Calculated properties

compound  symmetry  case  method  net magnetic moment μ [μB/atom]
FeCo2Ni9  P4/mmm  -  PBEsol+SOC  0.9
Co4PdCu  P-6, hexagonal  on the lattice of Co4NiCu  LDA  1.1